a-In–Ga–Zn–O with cation ratio In:Ga:Zn = 10:1:1, O atom (bonded to 3 In and 1 Ga; 3.97 Å from the defect) at an O vacancy (charge +2; the missing O was bonded to 2 In and 1 Ga; nearest metals Ga at 1.3 Å, In at 2.4 Å, In at 2.5 Å, Zn at 2.9 Å and In at 3.3 Å) by r²SCAN (remark: such values missed their lab check; a learned potential made the glass; includes a lasting rearrangement of the glass) => quadrupole coupling C_Q of ¹⁷O 1.92 MHz, field-gradient asymmetry η 0.81